| compound | symmetry | system | theory | result | expt. |
|---|---|---|---|---|---|
| SnSiO₄ | Cmmm, orthorhombic | - | DFT-PBEsol | density 5.872 g/cm³; mean distance to the nearest neighbour 1.836 Å; lattice constant a 6.271 Å; lattice constant b 6.433 Å; lattice constant c 2.955 Å; mean distance from the Si site to its 6 nearest neighbours 1.828 Å | - |
| ZrSc₂B₆ | R3̄m, rhombohedral | - | DFT-PBEsol | density 4.568 g/cm³; mean distance to the nearest neighbour 2.044 Å; lattice constant a 5.433 Å; lattice constant c 10.49 Å; mean distance from Zr to its 12 nearest neighbours 2.518 Å; mean distance from Sc to its 12 nearest neighbours 2.517 Å | - |
| RbK₃Cl₄ | Pm3̄m, cubic | - | DFT-PBEsol | density 2.252 g/cm³; mean distance to the nearest neighbour 3.167 Å; lattice constant a 6.334 Å; mean distance from K to its 6 nearest neighbours 3.167 Å; mean distance from Rb to its 6 nearest neighbours 3.167 Å | K0.75Rb0.25Cl (alloy, rock salt, Fm-3m): density = 2.218 g/cm³ (300 K, X-ray density) |
| B₂AlNP₂ | Imm2, orthorhombic | - | DFT-PBEsol | density 3.000 g/cm³; mean distance to the nearest neighbour 1.870 Å; lattice constant a 3.100 Å; lattice constant b 3.223 Å; lattice constant c 13.80 Å; mean distance from the B site to its 4 nearest neighbours 1.899 Å | - |
| LiF | - | under uniaxial strain of +0.5% in the [001] direction | DFT-PBEsol | density 2.673 g/cm³; mean distance to the nearest neighbour 2.001 Å; shortest distance from Li to its first shell of neighbours 2.001 Å; longest distance from Li to its first shell of neighbours 2.013 Å; mean transverse strain -0.130 % | unstrained LiF (Fm-3m): density = 2.638 g/cm³ (single crystal, 298 K) |
| Rb2BrF | P4/mmm | - | DFT-PBEsol | density 3.367 g/cm³; mean distance to the nearest neighbour 3.215 Å; mean distance from F to its 6 nearest neighbours 3.216 Å; mean distance from Br to its 6 nearest neighbours 3.216 Å | - |
| InP | - | ε_biax = -2% in the (110) plane | DFT-PBEsol | density 4.881 g/cm³; mean distance to the nearest neighbour 2.518 Å; shortest distance from P to its first shell of neighbours 2.518 Å; longest distance from P to its first shell of neighbours 2.535 Å; strain normal to the (110) plane 1.535 % | unstrained InP (zincblende, F-43m): density = 4.8 g/cm³ |
| AlHfCN | R3m, rhombohedral | - | DFT-r2SCAN | density 8.948 g/cm³; mean distance to the nearest neighbour 2.177 Å; lattice constant a 3.152 Å; lattice constant c 14.98 Å; mean distance from the Hf site to its 6 nearest neighbours 2.243 Å | - |